tetragonal FeCoScGe2 in I-4m2 (-2.25% biaxial strain in the (001) plane, other dimensions held) was studied in PBEsol, where its lowest Γ-point phonon frequency excluding acoustic modes (imaginary reported as negative) equals 145.6 cm-1.
Within r2SCAN+D3(BJ), trigonal PtO2 in P-3m1 (on the lattice of NiO2) (remark: without LO-TO splitting) is found to have an ω_max(Γ) of 627 cm-1. When unstrained PtO2 (α, P-3m1) is measured, the highest zone-centre phonon is 560 cm⁻¹ (Eg, highest of Raman-active modes only, Raman scattering).
monoclinic GaAlIn2N2Sb2 in Pm was studied in PET-OMat-S (machine-learned potential), where its B_0 equals 38 GPa.
Within LDA, tetragonal Ru5TaSi4 in P4/mmm is found to have a heat of formation of -0.62 eV/atom.
Within mBEEF, Zr2RuSi2 in Immm is found to have a density of electronic states g(E) within roughly 0.2 eV on either side of the Fermi level of 0.537 states/eV per atom.
Within WC, RhPdZn2 in P4/mmm (remark: doubtful: it includes the strain energy of another functional's geometry) is found to have a heat of formation of -0.52 eV/atom.
monoclinic Al3CuRu2 in P2/m was studied in PBEsol, where its calculated electronic band gap equals 0.00 eV.
monoclinic WMoTi4C4 in Pm was studied in optB88-vdW, where its density of electronic states g(E) within roughly 0.4 eV on either side of the Fermi level equals 0.447 states/eV per atom.
Within M06-HF, In7AlP8 in F-43m (on the lattice of In7AlAs8) is found to have a calculated E_g^dir of 5.264 eV.
SiSn in Imm2 was studied in PBEsol on HSE06 bands + SOC, where its electron mobility averaged over all directions at room temperature equals 3228 cm2/V·s and its directionally averaged hole mobility at room temperature equals 3080 cm2/V·s.
Within sX-LDA, CdHgZn2S4 in Cm (-0.75% uniaxial strain along [010]) is found to have a calculated electronic band gap of 1.70 eV.
Within rSCAN, hexagonal Nb2TiN3 in P6_3mc is found to have a density of electronic states g(E) within roughly 0.4 eV on either side of the Fermi level of 0.567 states/eV per atom.